indium cluster (n = 3) on a bare GaN(101̄0) substrate, energetically best mounded or standing shape
functional: r2SCAN+rVV10
minimum In–In distance within the cluster: 2.94 angstrom
nearest-neighbor distance to a surface N atom: 2.24 angstrom
Q_Bader of the cluster: 0.78 e
Σm_Hirshfeld over the cluster atoms (spin only): 0.6 Bohr magnetons
cluster–support adhesion energy, E_adh (gas-phase cluster fixed in the adsorbed geometry as reference, positive for binding): 3.49 eV

a 5-atom In cluster on graphene, lowest flat-lying form
functional: r2SCAN+rVV10
minimum In–In distance within the cluster: 2.86 angstrom
nearest-neighbor distance to a surface C atom: 3.34 angstrom
Q_Bader of the cluster: 0.35 e
Σm_Hirshfeld over the cluster atoms (spin only): 1.2 Bohr magnetons
cluster–support adhesion energy, E_adh (gas-phase cluster fixed in the adsorbed geometry as reference, positive for binding): 0.86 eV

4-atom indium nucleus on the clean α-Al₂O₃(0001) surface, energetically best mounded or standing shape
functional: r2SCAN+rVV10
minimum In–In distance within the cluster: 2.90 angstrom
nearest-neighbor distance to a surface O atom: 2.21 angstrom
Q_Bader of the cluster: 0.54 e
Σm_Hirshfeld over the cluster atoms (spin only): 0.0 Bohr magnetons
cluster–support adhesion energy, E_adh (gas-phase cluster fixed in the adsorbed geometry as reference, positive for binding): 3.50 eV

a 2-atom In cluster on bare TiN(100), lowest flat-lying form
functional: r2SCAN+rVV10
minimum In–In distance within the cluster: 3.02 angstrom
nearest-neighbor distance to a surface N atom: 2.34 angstrom
Q_Bader of the cluster: -0.13 e
Σm_Hirshfeld over the cluster atoms (spin only): 0.0 Bohr magnetons
cluster–support adhesion energy, E_adh (gas-phase cluster fixed in the adsorbed geometry as reference, positive for binding): 3.25 eV

indium cluster (n = 5) on a bare MgO(100) substrate, energetically best mounded or standing shape
functional: r2SCAN+rVV10
minimum In–In distance within the cluster: 2.96 angstrom
nearest-neighbor distance to a surface O atom: 2.44 angstrom
Q_Bader of the cluster: -0.19 e
Σm_Hirshfeld over the cluster atoms (spin only): 0.7 Bohr magnetons
cluster–support adhesion energy, E_adh (gas-phase cluster fixed in the adsorbed geometry as reference, positive for binding): 2.63 eV

In_2 cluster on 1L-MoS₂, most stable flat-lying geometry
functional: r2SCAN+rVV10
minimum In–In distance within the cluster: 3.25 angstrom
nearest-neighbor distance to a surface S atom: 2.73 angstrom
Q_Bader of the cluster: 0.84 e
Σm_Hirshfeld over the cluster atoms (spin only): 0.8 Bohr magnetons
cluster–support adhesion energy, E_adh (gas-phase cluster fixed in the adsorbed geometry as reference, positive for binding): 1.52 eV

clean Ta-terminated θ-TaN(0001) surface with an adsorbed In_2 cluster, most stable flat-lying geometry
functional: GGA-PBEsol
minimum In–In distance within the cluster: 2.99 angstrom
nearest-neighbor distance to a surface Ta atom: 2.89 angstrom
Q_Bader of the cluster: -0.11 e
Σm_Hirshfeld over the cluster atoms (spin only): 0.0 Bohr magnetons
cluster–support adhesion energy, E_adh (gas-phase cluster fixed in the adsorbed geometry as reference, positive for binding): 5.49 eV